Computed values

DFT-LDA run on TiMo8 (C2/m), (100) surface, 12.0 Å film finished: work function = 3.90 eV
HSE06 hybrid DFT run on SrLa₄Ag₅, (110) film, roughly 8 angstroms thick finished: work function = 2.86 eV
r2SCAN+D3(BJ) run on (010) VMo₂ surface (#63), 13.0 Å thick layer finished: work function = 4.59 eV
DFT (PBEsol) run on (010) V₄W₅ surface (#12), 4.3 Å thick layer finished: work function = 4.76 eV